Hf4SiN3 [P63/mmc, #194]; DFT (PBEsol); net moment 0.0 μB per atom
FeCo6 [R-3, #148]; r²SCAN, with independent particles; film's extinction coefficient k at 248 nm 2.40; film's refractive index n at 248 nm 1.00
zinc-blende HgTe, temperature: 300; HSE06 hybrid DFT; share of the heat-carrying phonons' scattering that is by four-phonon collisions at 300 K by the Boltzmann equation in HSE06 60.6 %; free path beyond which half of the heat is carried at 300 K by the Boltzmann equation in HSE06 131.5 nm
TiTa2C2 [C2/c, #15]; r2SCAN meta-GGA; net moment 0.0 μB per atom
ordered Mg0.25Hg0.25Zn0.5S [I-4, #82]; r2SCAN meta-GGA; density 4.61 g/cm³; energy above competing phases 24 meV/atom; cohesive energy 3.06 eV/atom
β-Al2TiO5 [Cmcm, #63]; TASK; calculated excess of the least direct gap over the band gap in TASK 0.23 eV
La2Rh3Bi2 [I213]; r²SCAN+rVV10; energy of formation -0.8 eV per atom
Zr2Ti2C3 [C2/m, #12]; r2SCAN meta-GGA; product of λ and the phonons' mean square energy in r2SCAN, with any correction for spin-orbit coupling 650 meV²; logarithmic mean energy of the phonons that couple in r2SCAN, with any correction for spin-orbit coupling 39.0 meV